{"formula": "slab of Pca2_1 Hf0.5Zr0.5O2(111) in contact on both sides with the (111) surface of short-circuited rhodium electrodes", "case": "6 cation planes thick, ordered alloy, fcc Rh strained to fit the film, abrupt single-domain model, polarization counted from cubic fluorite, with 1/2 O added and 1/2 H added for each outermost cation at its top interface, polarized away from the top interface, at the interface that the polarization points toward", "xc": "r²SCAN+rVV10", "remark": "not checked against measurements", "interfacial O–Rh contact density (O in the film, Rh in the electrode) [per nm²]": 6.6, "shortest contact distance between film O and electrode Rh atoms [Å]": 2.02, "mean contact distance between the film's oxygen and the electrode's rhodium atoms [Å]": 2.07, "interfacial Zr–Rh contact density (Zr in the film, Rh in the electrode) [per nm²]": 17.7, "shortest contact distance between film Zr and electrode Rh atoms [Å]": 2.87, "mean contact distance between the film's zirconium and the electrode's rhodium atoms [Å]": 3.37}